{"formula": "bare Mo(110)", "case": "reaction Mo(C6H6)2 → C12H11Mo* + H* (by C-H scission) at a full inhibitor layer of aniline (bound by aniline → C6H6N* + ½ H2; 2.6 per nm²), less one molecule per cell,, 1.54 nm² cell, gas at 10 Pa", "xc": "transition-state theory on rev-vdW-DF2//r²SCAN+rVV10", "remark": "not checked against measurements; with estimated vibrations", "Arrhenius activation energy E_a with the adsorbed state as initial state, T = 250 °C [eV]": 0.40, "log10 of the first-order rate constant for reaction of the adsorbed species, in s⁻¹, at 250 °C": 9.2, "log10 of the backward rate constant (s⁻¹) at 250 °C": 3.9}
{"formula": "gas-phase formation of ScHCl2 and SiH3SiH2Cl from ScCl3 and Si2H6 via ligand exchange", "xc": "collision-limit rate theory on PBE0-D3(BJ)//ωB97X-D3(BJ)", "remark": "not checked against measurements; no saddle was found, and the real rate may be far lower", "upper bound on log10 k_HPL at 100 °C (k in cm³/molecule/s)": -27.2, "upper bound on log10 k_HPL at 200 °C (k in cm³/molecule/s)": -23.1, "upper bound on log10 k_HPL at 300 °C (k in cm³/molecule/s)": -20.4, "upper bound on log10 k_HPL at 400 °C (k in cm³/molecule/s)": -18.4}
{"formula": "amorphous Al2O3 with 7.2×10¹⁴ OH/cm²", "case": "reaction C4H11Si* + H* → C4H10 + H2Si* at a full inhibitor layer of butylsilane (bound by SiH3(nBu) + H* → SiC4H11* + H2; 2.7 per nm²), 1.11 nm² supercell", "xc": "r²SCAN+rVV10", "remark": "this method missed its lab check on layers' densities and losses; one patch of a glass that a learned potential made; the slab has a lower form", "energy barrier [eV]": 1.78, "reaction energy excluding product desorption [eV]": -0.52, "energy change of reaction, with the gaseous product released from the surface [eV]": 0.09, "energy required to desorb the gaseous product [eV]": 0.61}
{"formula": "the gas-phase reaction HfI4 + SiH(OSiH3)3 → Hf(Si(OSiH3)3)I3 + HI", "case": "second reactant: a molecular model of a hydride; surface modeled: silica", "xc": "ωB97M-V//ωB97X-D3(BJ)", "remark": "not checked against measurements; the saddle lies below the separated products; another of the model's groups binds in the highest saddle, which may lie too low", "activation enthalpy ΔH‡ at 298 K for the singlet pathway from isolated reactants [kJ/mol]": 176.2}
{"formula": "the reaction CH2CHCC* → CHCHCC* + H* on Si-terminated PtSi(011) (axes b < a < c)", "xc": "harmonic transition-state theory on r²SCAN+rVV10//rev-vdW-DF2", "remark": "the same calculation in rev-vdW-DF2 missed its lab check on barriers", "log10 of the reverse rate constant in s⁻¹ at 300 °C, per site at unit coverages": -0.1}
{"formula": "isolated neutral Sb–Xe atom pair", "case": "lowest-energy state found, separate α and β spatial orbitals", "xc": "scalar-relativistic r²SCAN", "expectation value of the S² operator with the atoms 2.4 Å apart": 0.76, "expectation value of the S² operator with the atoms 2.6 Å apart": 0.76, "expectation value of the S² operator with the atoms 2.8 Å apart": 3.75, "expectation value of the S² operator with the atoms 3 Å apart": 3.75, "expectation value of the S² operator with the atoms 3.25 Å apart": 3.75, "expectation value of the S² operator with the atoms 3.5 Å apart": 3.75}
{"formula": "cubic zinc-blende Al0.75Sc0.25N with 4.17% of the cations substituted by B", "case": "zero stress, one Al34Sc12B2N48 special quasirandom structure (SQS)", "xc": "r²SCAN+rVV10", "remark": "not checked against measurements", "relative energy (wurtzite phase = 0) [meV per formula unit]": 92.0}
{"formula": "clean (10-10) facet of wurtzite-structure ZnO", "case": "reaction ZnCl2(THF)2* + 2 H* (on O) → Zn vacancy holding 2 H + ZnCl2(THF)2(g) at a top Zn atom (originally bonded to 3 O), 1.34 nm² surface cell", "xc": "rev-vdW-DF2//r²SCAN+rVV10", "remark": "not checked against measurements; a state may be metastable", "desorption energy of the etching product [eV]": 2.66}
{"formula": "amorphous TiO2 with 4.1×10¹⁴ OH/cm²", "case": "tricarbonyl(2,3-dimethylbutadiene)ruthenium adsorbed, 1.46 nm² surface unit cell, gas-phase pressure of 10 Pa", "xc": "transition-state theory on optB88-vdW//r²SCAN+rVV10", "remark": "not checked against measurements; one patch of a glass that a learned potential made", "lg θ_eq for molecular adsorption at 250 °C, with no reactions considered": -3.9}
{"formula": "wurtzite AlN with Er on 16.7% of the cation sites", "case": "stress-free, one quasi-random Al40Er8N48 cell", "xc": "hybrid DFT (HSE06)", "remark": "this method missed its lab check; 4f levels left out", "calculated bandgap energy (counting any defect levels) [eV]": 4.7}
{"formula": "GaAs", "sg": "P63mc", "case": "slip by 1/3[-12-10] on (10-10), between atomic planes 2.31 Å apart", "xc": "HSE06 on r²SCAN geometries", "remark": "not checked against measurements", "unstable stacking energy, atoms relaxed only perpendicular to the fault plane [mJ/m²]": 1281}
{"formula": "reaction Ti(CH3NCH2)* → Ti* + CH3NCH2* on Al-terminated γ-TiAl(110)", "xc": "r²SCAN+rVV10//rev-vdW-DF2", "remark": "the same calculation in rev-vdW-DF2 missed its lab check; the surface itself rearranges; the energy of spin polarization is rev-vdW-DF2's; a much lower path may exist; the slab's lower magnetic state isn't used", "reaction barrier measured from the adsorbed reactant [eV]": 1.94}
{"formula": "the gas-phase dissociative electron attachment e⁻ + SiCl2I → SiClI⁻ + Cl", "xc": "ωB97M-V//ωB97X-D3(BJ)", "remark": "not checked against measurements", "thermochemical threshold E_th(0 K) [eV]": 1.38}
{"formula": "rearranged NH2- and NH-terminated amorphous Si3N4 surface at an adsorbed HCl coverage of 6.9 nm⁻²", "case": "1.16 nm² surface cell", "xc": "HSE06//r²SCAN+rVV10", "remark": "a rebuilt layer, which a real surface needn't reach; one patch of a glass that a learned potential made", "E_vac(modified) − E_vac(unmodified), each relative to the potential deep in the slab [eV]": 0.79}
{"formula": "In-Ga-Zn oxide (amorphous, 1:2:1 metal atomic ratio)", "case": "O atom (bonded to 1 Ga and 2 Zn; 3.72 Å from the defect) at interstitial H (charge +1; as a hydroxyl; nearest metals Zn at 2.5 Å, Zn at 2.5 Å, Zn at 2.5 Å, Ga at 3.2 Å and Ga at 3.2 Å)", "xc": "DFT (r2SCAN)", "remark": "not checked against measurements; a learned potential made the glass; without the cell's charged background, about 0.2 eV higher per unit of positive charge; with the core hole its sign may differ", "O 1s binding energy shift in the initial-state approximation, relative to the O mean in the pristine film [eV]": -0.60, "O 1s binding energy shift without final-state effects, relative to the same atom in the absence of the defect [eV]": 0.04}
{"formula": "substrate-free HfO2 film with a thickness of 8 cation layers, cut parallel to the (011) plane of the polar Pca21 crystal", "case": "polar c axis, coverage of 1 H2O per 37 Å² on each face", "xc": "r²SCAN+rVV10", "remark": "not checked against measurements", "average bond length of 3-fold coordinated O at the positive polar surface [angstrom]": 2.11, "avg. Bader charge of O (CN = 3, +P surface) [e]": -1.31, "⟨d(M–OH)⟩ for OH bound to 1 cation on the P+ face [angstrom]": 2.01, "mean q_Bader of OH bound to 1 cation (P+ surface) [e]": -0.67, "average cation–OH bond length for 2-fold coordinated OH on the positive polar surface [angstrom]": 2.18, "average net Bader charge of 2-fold cation-coordinated OH at the positive polar surface [e]": -0.70}